DFT results

Crystal  Space group  Method  Mean electron effective mass [m_e]
AlBN2  Cm  DFT-r2SCAN  0.75
ScAlGa2O6  R3  DFT-PBEsol  0.37